Simulation summary

When a surface F atom (bonded to Al, and to In of the adsorbate; 0.1 Å below the adsorbate-free surface's top heavy atom; one of 2 alike) beside reacted InMe3 (split into C2H6In (on F) and CH3 (on Al)) on amorphous Al2O3 bearing 7.2 fluorine atoms per square nanometer (adsorbed at a surface density of 0.90 × 10¹⁴ per cm²) is calculated with r2SCAN+rVV10 (remark: one small patch, and a learned potential made the glass; the surface is metastable, as it has a lower form; other products may be lower), the interatomic distance between bonded F and Al atoms is 1.73 angstrom and the length of the F-In bond to the adsorbed species is 2.20 angstrom.

We ran r2SCAN+rVV10 on a surface F atom (bonded to Al, and to Si of the adsorbate; level with the adsorbate-free surface's top heavy atom) beside reacted SiCl4 (split into Cl3Si (on F) and Cl (on Al)) on AlN(0001) with a 3:4 ratio of adsorbed F to top-layer Al (adsorbed at a surface density of 1.00 × 10¹⁴ per cm²) (remark: the slab has an unscreened polarization field; other products may be lower) and found that its interatomic distance between bonded F and Al atoms is 1.90 angstrom and its length of the F-Si bond to the adsorbed species is 1.66 angstrom.

When an F atom (bonded to Al and Ru of the surface; one of 2 alike) of reacted CF3 (split into CF (on Ru) and 2 × F (on Al and Ru)) on clean RuAl(110) slab (adsorbed at a surface density of 1.00 × 10¹⁴ per cm²) is calculated with r2SCAN+rVV10 (remark: other products may be lower), the F–Al(surf) bond length is 1.77 angstrom, the F–Ru(surf) bond length is 2.38 angstrom and the vertical distance above the highest heavy atom of the adsorbate-free surface is 1.4 angstrom.